Calculated properties

With rev-vdW-DF2, we obtain for Co(cyclo[C(CHCH3)CHCHCHCH])(EtCp) adsorbed on Co(0001) (remark: an adsorbate's ring lies on the surface, and has nearly left its metal) a maximum Co–H bond distance in the adsorbate of 1.82 Å and a maximum C–H bond distance in the adsorbate of 1.16 Å.